rev-vdW-DF2 run on the reaction H2* → 2 H* on Rh(111) precovered with 7.9 NH per nm², 1.01 nm² cell (remark: this method missed its lab check on clean surfaces' barriers; the layer rearranges into a higher form than its reference, and a lower one may exist) finished: reaction barrier measured from the adsorbed reactant = 0.34 eV, activation energy of the reverse reaction from the separately adsorbed products = 0.38 eV, transition-state energy referenced to the vapor-phase reactant = 0.24 eV
RPBE//rev-vdW-DF2 run on surface reaction Cu(C2H5)* → Cu(C2H4)* + H* over θ-CuAl2(101) (Al/Cu termination) finished: reaction barrier measured from the adsorbed reactant = 1.10 eV
rev-vdW-DF2 run on the reaction NH3* → NH2* + H* on Al-terminated Ni2Al3(10-11) (remark: this method missed its lab check) finished: reaction barrier measured from the adsorbed reactant = 0.83 eV, transition-state energy referenced to the vapor-phase reactant = -0.29 eV
optB88-vdW//rev-vdW-DF2 run on surface reaction cyclo[C(CH2CH3)(SiCl)CHCHCHCH](ads) → EtCp(ads) + SiCl(ads) on CoSi2(110) with mixed Co/Si termination (remark: the same calculation in rev-vdW-DF2 missed its lab check) finished: reaction barrier measured from the adsorbed reactant = 0.86 eV
RPBE//rev-vdW-DF2 run on reaction Co(CH2CHCH2)(CO)3* → Co(CH2CHCH2)(CO)2* + CO* on Co/Si-terminated CoSi(100) precovered with 5.1 I per nm², periodic surface cell of 1.56 square nanometres (remark: the reactant is unbound in this method, so this means little) finished: reaction barrier measured from the adsorbed reactant = 3.60 eV
optB88-vdW//rev-vdW-DF2 run on reaction MoH2(cyclo[CCHCHCHCH])(Cp)* → MoH2(Cp)* + cyclo[CCHCHCHCH]* on Mo/N-terminated β-Mo2N(001) (remark: the same calculation in rev-vdW-DF2 missed its lab check; an adsorbate's ring lies on the surface, and has nearly left its metal) finished: reaction barrier measured from the adsorbed reactant = 0.16 eV
optB88-vdW//rev-vdW-DF2 run on elementary step (CH3)2NNH2* ⟶ CH3N(CH2)NH2* + H* on a Ru(0001) surface precovered with 1,5-cyclooctadiene at 1.3 nm⁻², 1.59 nm² cell, cod: 1,5-cyclooctadiene (remark: the same calculation in rev-vdW-DF2 missed its lab check on clean surfaces' barriers) finished: reaction barrier measured from the adsorbed reactant = 0.72 eV
optB88-vdW//rev-vdW-DF2 run on reaction Si3H8* → SiH3SiHSiH3* + H* on Si-terminated MnP-type RhSi(011) (axes b < a < c) precovered with 4.4 CH2CHCH2 per nm², periodic surface cell of 1.58 square nanometres (remark: the same calculation in rev-vdW-DF2 missed its lab check on clean surfaces' barriers; the saddle has no imaginary mode on a rigid slab; the barrier may be too low, as DFT didn't follow the whole path) finished: reaction barrier measured from the adsorbed reactant = 1.49 eV, transition-state energy referenced to the vapor-phase reactant = 0.88 eV
RPBE//rev-vdW-DF2 run on HCO* → CH* + O* step on a η2-CuAl(001) slab with Al/Cu termination, Miller indices referred to axes b < c < a finished: reaction barrier measured from the adsorbed reactant = 0.78 eV
r²SCAN+rVV10//rev-vdW-DF2 run on reaction SiH3CH3* → CH3* + SiH3* on Si-terminated NbSi2(10-12) whose surface already holds 7.8 CH3O per nm², periodic surface cell of 1.53 square nanometres (remark: the same calculation in rev-vdW-DF2 missed its lab check on clean surfaces' barriers; the surface itself rearranges; an adsorbed state may be short-lived; the layer rearranges into a higher form than its reference, and a lower one may exist; only an estimate, as no saddle converged) finished: reaction barrier measured from the adsorbed reactant = 2.36 eV
rev-vdW-DF2 run on SiH2I2* dissociation into SiHI2* and H* on Si-terminated Mo3Si(110) with 5.9 preadsorbed I atoms per nm², periodic surface cell of 1.35 square nanometres (remark: this method missed its lab check on clean surfaces' barriers; the layer rearranges into a higher form than its reference, and a lower one may exist) finished: reaction barrier measured from the adsorbed reactant = 0.95 eV, activation energy of the reverse reaction from the separately adsorbed products = 0.38 eV
RPBE//rev-vdW-DF2 run on bond cleavage in adsorbed SiClI3 yielding SiI3* + Cl* on the Mo/Si termination of tetragonal MoSi2(110) finished: reaction barrier measured from the adsorbed reactant = 0.48 eV, transition-state energy referenced to the vapor-phase reactant = -0.96 eV
r²SCAN+rVV10//rev-vdW-DF2 run on reaction AlF2I* → AlFI* + F* on Al-terminated D023-ZrAl3(110) (remark: the same calculation in rev-vdW-DF2 missed its lab check) finished: reaction barrier measured from the adsorbed reactant = 0.60 eV, transition-state energy referenced to the vapor-phase reactant = -2.05 eV
rev-vdW-DF2 run on the reaction Ni(CH2CHCH2)(Cp)* → Ni(Cp)* + CH2CHCH2* on Si-terminated NiSi2(111) precovered with 15.6 Si per nm², 1.15 nm² cell (remark: this method missed its lab check on clean surfaces' barriers; the surface itself rearranges; the layer rearranges into a lower form than its reference; the barrier may be far too high, as the path may not begin at the reactant's lowest pose; the path may rise further; only an estimate, as no saddle converged) finished: reaction barrier measured from the adsorbed reactant = 0.67 eV
RPBE//rev-vdW-DF2 run on SiH3CH3* → SiH2CH3* + H* on the Si/Ti-terminated C54-TiSi2(131) surface (lattice parameters a < b < c) finished: reaction barrier measured from the adsorbed reactant = 0.08 eV, transition-state energy referenced to the vapor-phase reactant = -0.31 eV
rev-vdW-DF2 run on dissociation of adsorbed CH3CH into adsorbed CH2CH and H on the Al/Ru-terminated RuAl(110) surface (remark: this method missed its lab check) finished: reaction barrier measured from the adsorbed reactant = 0.13 eV
RPBE//rev-vdW-DF2 run on reaction Mo(CH2CHCH2)Cp(CO)2* → Mo(cyclo[CCHCHCHCH])(CH2CHCH2)(CO)2* + H* on Mo(110) precovered with 4.6 NH per nm², periodic surface cell of 1.75 square nanometres (remark: the barrier may be too high, as the path starts above the reactants' lowest state) finished: reaction barrier measured from the adsorbed reactant = 1.84 eV, transition-state energy referenced to the vapor-phase reactant = 0.09 eV, ΔE_a,app (covered − clean), with gas-phase reference states = 1.14 eV
r²SCAN+rVV10//rev-vdW-DF2 run on reaction Ni(CH3CH(CH3)NCHCHNC(CH3)CH3)* → Ni* + CH3CH(CH3)NCHCHNC(CH3)CH3* on Ni/Si-terminated NiSi(010) (axes b < a < c) (remark: the same calculation in rev-vdW-DF2 missed its lab check; only an estimate, as no saddle converged) finished: reaction barrier measured from the adsorbed reactant = 1.28 eV
r²SCAN+rVV10//rev-vdW-DF2 run on AlCl3* dissociation to AlCl2* + Cl* at the (111) surface of nickel (remark: the same calculation in rev-vdW-DF2 missed its lab check; it probably has a faster way to split; DFT didn't follow the whole path) finished: reaction barrier measured from the adsorbed reactant = 0.00 eV, transition-state energy referenced to the vapor-phase reactant = -2.25 eV
rev-vdW-DF2 run on step Ir(acac)3* → Ir(CH3C(O)CC(CH3)O)(acac)2* + H* on the (211) face of iridium precovered by 5.5 CO adsorbates per nm², 1.82 nm² cell, acac: acetylacetonate (remark: this method missed its lab check on clean surfaces' barriers) finished: reaction barrier measured from the adsorbed reactant = 0.50 eV, ΔE_a,app (covered − clean), with gas-phase reference states = 1.01 eV
RPBE//rev-vdW-DF2 run on reaction Ta(NH2)(Cp)* → Ta(NH2)* + (Cp)* on N-terminated ε-TaN(10-11) (remark: the saddle has no imaginary mode on a rigid slab; the surface itself rearranges) finished: reaction barrier measured from the adsorbed reactant = 2.25 eV
r²SCAN+rVV10//rev-vdW-DF2 run on dissociation SiH3N(CH3)2* → SiH2N(CH3)2* + H* on the mixed Ru/Si-terminated RuSi(110) surface (CsCl structure) precovered with 6.2 CO per nm², periodic surface cell of 0.97 square nanometres (remark: the same calculation in rev-vdW-DF2 missed its lab check on clean surfaces' barriers; the surface itself rearranges; an adsorbed state may be short-lived) finished: reaction barrier measured from the adsorbed reactant = 0.64 eV
r²SCAN+rVV10//rev-vdW-DF2 run on elementary step AlH(CH3)2* → Al(CH3)2* + H* on RhAl(110) (Al/Rh termination, CH2CHCH2 precoverage 3.0 nm⁻²), periodic surface cell of 1.01 square nanometres (remark: the same calculation in rev-vdW-DF2 missed its lab check on clean surfaces' barriers) finished: reaction barrier measured from the adsorbed reactant = 0.16 eV, activation energy of the reverse reaction from the separately adsorbed products = 0.34 eV, transition-state energy referenced to the vapor-phase reactant = -2.60 eV
optB88-vdW//rev-vdW-DF2 run on I atom transfer from adsorbed SiBr2I2 to the Si-terminated Mo5Si3(110) surface, leaving SiBr2I* (remark: the same calculation in rev-vdW-DF2 missed its lab check; a much lower path may exist; DFT didn't follow the whole path) finished: reaction barrier measured from the adsorbed reactant = 1.56 eV, transition-state energy referenced to the vapor-phase reactant = -0.88 eV
rev-vdW-DF2 run on reaction SiH2SiH2* → 2 SiH2* on Ni-terminated δ-Ni2Si(100) (axes b < a < c) precovered with 13.4 Si per nm², periodic surface cell of 1.05 square nanometres (remark: this method missed its lab check on clean surfaces' barriers; the surface itself rearranges; the barrier may be too high, as the path starts above the reactants' lowest state; the saddle has no imaginary mode on a rigid slab) finished: reaction barrier measured from the adsorbed reactant = 0.93 eV
optB88-vdW//rev-vdW-DF2 run on cyclo[CH(SiCl)CHCHCHCH](ad) → C5H5(ad) + SiCl(ad) reaction on the Si termination of HfSi(210) (unit cell with b < c < a) (remark: the same calculation in rev-vdW-DF2 missed its lab check; the saddle has no imaginary mode on a rigid slab) finished: reaction barrier measured from the adsorbed reactant = 0.63 eV
RPBE//rev-vdW-DF2 run on elementary step AlCl3* → AlCl2* + Cl* on CoAl(110) (Al/Co termination, CO precoverage 6.6 nm⁻²), periodic surface cell of 0.91 square nanometres (remark: the layer rearranges into a higher form than its reference, and a lower one may exist; the saddle has no imaginary mode on a rigid slab; the reactant is unbound in this method, so this means little) finished: reaction barrier measured from the adsorbed reactant = 1.16 eV
rev-vdW-DF2 run on cyclo[C(CH2)CHCHCHCH]* → cyclo[C(CH)CHCHCHCH]* + H* on Hf/N-terminated HfN(100) (remark: this method missed its lab check) finished: reaction barrier measured from the adsorbed reactant = 1.80 eV, transition-state energy referenced to the vapor-phase reactant = -1.47 eV
r²SCAN+rVV10//rev-vdW-DF2 run on Al(N(CH3)2)3Cl(ad) → Al(N(CH3)2)3(ad) + Cl(ad) on NiAl(100) (Al-terminated) (remark: the same calculation in rev-vdW-DF2 missed its lab check; DFT didn't follow the whole path) finished: reaction barrier measured from the adsorbed reactant = 0.54 eV
RPBE//rev-vdW-DF2 run on reaction SiF2* → SiF* + F* on Si-terminated ZrSi2(021) (axes c < a < b) (remark: the barrier may be too low, as DFT didn't follow the whole path) finished: reaction barrier measured from the adsorbed reactant = 0.73 eV, transition-state energy referenced to the vapor-phase reactant = -0.98 eV
RPBE//rev-vdW-DF2 run on AlI3* dissociation into AlI2* and I* on Al-terminated Al3Ta(110) with 17.9 preadsorbed Ta atoms per nm², periodic surface cell of 1.4 square nanometres (remark: an adsorbed state may be short-lived; it may split as it lands; further bonds break past the saddle) finished: reaction barrier measured from the adsorbed reactant = 0.06 eV
optB88-vdW//rev-vdW-DF2 run on CHCC_ads → CH_ads + C2_ads on ScSi(010) (Sc/Si-term., c < a < b) (remark: the same calculation in rev-vdW-DF2 missed its lab check) finished: reaction barrier measured from the adsorbed reactant = 1.41 eV